First-principles data

We ran DFT (PBE) on PbTiO$_2$Se (space group P4/mmm) and found that its volume per atom is 16.9 Å^3/atom.